Calculated properties

When alpha-Ge is calculated with PBE0, the c33 is 130 GPa, the c44 is 69.7 GPa and the c66 is 69.7 GPa. As measured, it has a C44 of 67 GPa (single crystal, 293 K, ultrasonic).

We ran vdW-DF3-opt2 on the Zr-Al compound Zr3Al (Pm-3m) and found that its c33 is 153 GPa, its c44 is 76.9 GPa and its c66 is 76.9 GPa.

When chalcopyrite CuGaTe2 is calculated with OFR2, the c33 is 81.0 GPa, the c44 is 36.8 GPa and the c66 is 37.3 GPa.

When HoPO4 (I41/amd) is calculated with HSEsol, the c33 is 408 GPa, the c44 is 82.6 GPa and the c66 is 19.7 GPa.

We ran HSE06 hybrid DFT on rock salt SmTe (Fm-3m) (4f in valence) and found that its c33 is 84.7 GPa, its c44 is 16.0 GPa and its c66 is 16.0 GPa.

When rock salt SnTe is calculated with revPBE, the c33 is 105 GPa, the c44 is 16.4 GPa and the c66 is 16.4 GPa. In the lab, it shows a C44 of 9.7 GPa (rock salt, 293 K).

We ran r2SCAN+rVV10 on α-CsCl (Pm-3m) and found that its c33 is 40.5 GPa, its c44 is 12.0 GPa and its c66 is 12.0 GPa. When it is measured, the C44 is 8.04 GPa (CsCl type, single crystal, 298 K).

We ran r2SCAN meta-GGA on arcanite (K2SO4) and found that its c33 is 60.6 GPa, its c44 is 14.0 GPa and its c66 is 20.6 GPa.

When L12 Cu3Au (Pm-3m) is calculated with SCAN, the c33 is 210 GPa, the c44 is 76.8 GPa and the c66 is 76.8 GPa. When it is measured, the C44 is 66.3 GPa (single crystal).

When the barium manganese fluoride BaMnF4 (Cmc21) is calculated with r2SCAN0, the c33 is 74.1 GPa, the c44 is 23.1 GPa and the c66 is 24.4 GPa.

We ran r2SCAN meta-GGA on cubic Y2O3 and found that its c33 is 223 GPa, its c44 is 74.6 GPa and its c66 is 74.6 GPa. Experimentally, it has a C44 of 74.6 GPa (cubic).

When rock salt CsH is calculated with PBE0, the c33 is 22.6 GPa, the c44 is 5.7 GPa and the c66 is 5.7 GPa.